Calculated properties

## monoclinic CuBeGaSe₃ (Cm, no. 8)
r2SCAN+rVV10 results
G: 38 GPa
Young's modulus (Y): 98 GPa

## orthorhombic gadolinium manganite, temperature: 300
HSE06 results
remark: without scattering by spins
lattice thermal conductivity along the most conductive direction at 300 K from the Boltzmann transport equation with HSE06: 6.89 W m⁻¹ K⁻¹
average isotopically pure lattice thermal conductivity at 300 K (BTE, HSE06): 5.47 W m⁻¹ K⁻¹
κ_ph(300 K) along a from HSE06 Boltzmann transport calculations: 4.36 W m⁻¹ K⁻¹
phononic thermal conductivity κ_ph parallel to the crystallographic b axis at 300 K from the BTE at the HSE06 level: 6.89 W m⁻¹ K⁻¹
lattice thermal conductivity along the c axis at 300 K (BTE, HSE06): 5.03 W m⁻¹ K⁻¹

## orthorhombic Hf₃O₃N₂(110) surface (Cmcm, no. 63)
r2SCAN results
ionization potential: 5.6 eV

## Rb2Mn3Te4 (Ibam)
HSE06 results
κ-weighted median phonon MFP (HSE06, BTE, 300 K): 7.8 nm
τ_4ph⁻¹/τ_tot⁻¹ for heat-carrying phonons at T = 300 K (HSE06, Boltzmann equation): 22.3 %